Within DFT (PBEsol), the (001) surface of TiAs (P213) (5.0 Å film) is found to have a work function of 4.55 eV. Within SOGGA11, a F atom occupying an O lattice site (F_O) (site 3 of 3) in Cu₂Ca₃O₅ (Immm) (10% F doping) (remark: doubtful: the average over energy may be far from the value at the Fermi level itself, and can even change the other way) is found to have a density of states within about 0.4 eV of the Fermi level of 0.187 states/eV per atom.